Calculated properties

* PtCu3 [Pm-3m], +1.2% biaxial strain in the (001) plane: r²SCAN volume 13 Å3/atom
* Cs2SnHgI6 [R-3]: HSEsol volume 43 Å3/atom